{"formula": "AcGaO3", "sg": "Pm-3m, No. 221", "xc": "r2SCAN meta-GGA", "calculated density [g cm⁻³]": 9.31, "signed distance to the hull of all other phases (positive above) [meV/atom]": -42, "cohesive energy [eV atom⁻¹]": 5.91}
{"formula": "Li3NdTe3", "sg": "R-3", "xc": "r2SCAN+rVV10", "cell volume per atom [Å³/atom]": 29}
{"formula": "O4PrSb", "sg": "P2_1/c, No. 14", "xc": "r2SCAN+rVV10", "remark": "4f levels left out", "calculated band gap [eV]": 3.1}
{"formula": "perovskite LaO3Y", "xc": "HSE06 hybrid DFT", "calculated band gap [eV]": 6.3}
{"formula": "PtTe5", "sg": "P2/m, No. 10", "xc": "r2SCAN+rVV10", "magnetic moment per atom [μB per atom]": 0.0}
{"formula": "1T-Se2Ta", "sg": "P-3m1, No. 164", "xc": "r2SCAN+rVV10", "heat of formation [eV atom⁻¹]": -0.9}
{"formula": "NaPb3Te4", "sg": "Cmmm, No. 65", "xc": "r2SCAN+rVV10", "calculated density [g cm⁻³]": 7.30, "signed distance to the hull of all other phases (positive above) [meV/atom]": 48, "cohesive energy [eV atom⁻¹]": 3.09, "density of states at the Fermi level [per eV per atom]": 0.73}
{"formula": "C16LiNb7Zr8", "sg": "P-1, No. 2", "xc": "r2SCAN meta-GGA", "elastic shear modulus [GPa]": 185, "Young modulus [GPa]": 447}
{"formula": "Bi2O5Zr", "sg": "P2_1/c, No. 14", "case": "nonmagnetic calculation", "xc": "r2SCANh", "cell volume per atom [Å³/atom]": 13}
{"formula": "Fe2HfAl", "sg": "Fm-3m", "xc": "r2SCAN meta-GGA", "magnetic moment per atom [μB per atom]": 0.0}
{"formula": "Hg8Cd7PtTe8Se8", "sg": "P1", "case": "no spin", "xc": "r2SCAN+rVV10", "heat of formation [eV atom⁻¹]": -0.3}
{"formula": "Hf3InRu4", "sg": "R-3m, No. 166", "xc": "r2SCAN meta-GGA", "calculated density [g cm⁻³]": 13.14, "signed distance to the hull of all other phases (positive above) [meV/atom]": 0, "cohesive energy [eV atom⁻¹]": 6.55, "density of states at the Fermi level [per eV per atom]": 0.46}
{"formula": "Ag7CuGa8Te8S8", "sg": "P1", "xc": "HSEsol", "magnetic moment per atom [μB per atom]": 0.0}
{"formula": "Al2Ir3Ta", "sg": "P4/mmm, No. 123", "case": "(001)-oriented surface", "xc": "RPBE", "remark": "on the second side of (001), with the saddle 0.14 eV below the gas", "RPBE energy barrier for dissociative chemisorption of H2O(g) [eV]": 0.00}
{"formula": "LaO6Y3", "sg": "Ia-3, No. 206", "case": "bromine interstitial", "xc": "r2SCAN, against HSE06's band edges", "donor ionization energy ΔED from the conduction band edge [eV]": 3.55, "acceptor level above the VBM [eV]": 1.92, "deepest defect level measured from the nearest band edge [eV]": 1.92}
{"formula": "P3SbSi2Zn2", "sg": "C2, No. 5", "xc": "r2SCAN meta-GGA", "heat of formation [eV atom⁻¹]": -0.3}